Calculated properties

Task: estimate the PBEsol on r2SCAN geometries result for interstitial F (2.3 Å into the electrode from the electrode's outer plane; nearest its centre are F at 0.0 Å, Ti at 2.2 Å and Ti at 2.2 Å) in a stack of monoclinic HfO2(010) between TiN(001) electrodes (remark: atoms' shifts narrowly missed their lab check; one small model of the interface; the stack has a lower, rebuilt form; includes a wider rearrangement of the stack; atoms move off their sites).
Answer: initial-state N 1s BE shift due to the defect for the atom with the lower of 2 distinct values 2.9 Å from its center -0.10 eV, defect-induced initial-state N 1s binding-energy shift averaged over 2 atoms 2.9 Å from the defect center (higher-valued of 2 site types at that distance) 0.08 eV, defect-induced Ti 2p BE shift in the initial-state approximation (one atom, 2.9 Å from the defect center) -0.09 eV, defect-induced N 1s BE shift in the initial-state approximation (one atom, 3.0 Å from the defect center) 0.11 eV and average initial-state N 1s BE shift due to the defect for 2 atoms 3.1 Å from its center 0.00 eV

Task: estimate the PBEsol on HSE06 geometries result for an N vacancy (charge +3; 1.3 Å into the GaN from the interface at the Ga face (0001) of GaN; nearest its centre are O at 0.2 Å, Ga at 1.8 Å and Ga at 2.0 Å) in a stack of SiO2 on the polar faces of GaN (remark: atoms' shifts narrowly missed their lab check; one small model of the interface; includes a wider rearrangement of the stack; atoms move off their sites).
Answer: initial-state N 1s BE shift due to the defect for the atom with the lower of 2 distinct values 3.1 Å from its center 1.10 eV, defect-induced initial-state N 1s binding-energy shift for one atom 3.1 Å from the defect center (higher-valued of 2 site types at that distance) 1.87 eV, initial-state N 1s core-electron binding energy shift (ΔCEBE) induced by the defect on one atom lying 3.2 Å from its centre, the 3rd of 3 classes at that radius from highest to lowest value 0.89 eV, N 1s initial-state CLS induced by the defect, mean over 2 atoms at a distance of 3.2 Å from the defect centre, 2nd highest in value among 3 atom classes at that distance 0.97 eV, initial-state N 1s binding-energy shift caused by the defect (mean over 2 atoms 3.2 Å from the defect's centre, the highest in value of 3 sorts there) 1.12 eV and defect-induced O 1s BE shift in the initial-state approximation (one atom, 3.2 Å from the defect center) 1.36 eV

Q: What does PBEsol on r2SCAN geometries give for interstitial H (3.2 Å into the electrode from the electrode's outer plane; nearest its centre are H at 0.0 Å, Ta at 1.7 Å and Ta at 1.8 Å) in a stack of amorphous HfO2 between TaN(001) electrodes with 4.8 more O per nm² (remark: atoms' shifts narrowly missed their lab check; one small model of the interface; the stack has a lower, rebuilt form)?
A: The defect-induced initial-state N 1s binding-energy shift for one atom 3.4 Å from the defect center (higher-valued of 2 site types at that distance) is 0.13 eV, the initial-state N 1s core-electron binding energy shift (ΔCEBE) induced by the defect on one atom lying 3.5 Å from its centre, the 3rd of 3 classes at that radius from highest to lowest value is -0.45 eV, the defect-induced initial-state N 1s binding-energy shift for one atom 3.5 Å from the defect center (2nd highest value among 3 site types at that distance) is -0.10 eV and the initial-state contribution to the defect-induced N 1s binding-energy shift ΔE$_B$ of an individual atom 3.5 Å from the defect center (algebraically largest of 3 distinct shifts at that distance) is 0.08 eV.